Simulation summary

| compound | case | method | remark | gallium-71 quadrupolar coupling C_Q [MHz] | η$_Q$ |
|---|---|---|---|---|---|
| a-InGaZnO$_4$ (low density, 4.75 g/cc) | Ga atom (neighbours O at 1.79, 1.81, 1.84 and 1.84 Å; nearest metal In at 2.97 Å; 2.38 Å from the defect) at interstitial H (charge +1; as a hydroxyl; nearest metals Ga at 2.4 Å, Zn at 2.6 Å, Ga at 3.2 Å, In at 3.2 Å and Ga at 3.4 Å) | HSE06 on r2SCAN geometries | such values missed their lab check; a learned potential made the glass; includes a lasting rearrangement of the glass | 16.1 | 0.75 |